DFT results

| crystal | space group | method | result |
|---|---|---|---|
| ZrCo2Si2 | #139 | GGA-PBE | density 6.50 g/cm³; energy above competing phases -39 meV/atom; cohesive energy 5.88 eV/atom; states at Fermi level 0.50 per eV per atom |
| LiAu2I3 | C2/m | r²SCAN+rVV10 | density 6.61 g/cm³; energy above competing phases 49 meV/atom; cohesive energy 2.71 eV/atom |
| AlP3O9 (aluminum metaphosphate) | #15 | r²SCAN | electronic permittivity by r2SCAN 2.50 |
| LiMoF5 | #85 | r²SCAN | density 3.47 g/cm³; energy above competing phases -1 meV/atom; cohesive energy 4.51 eV/atom |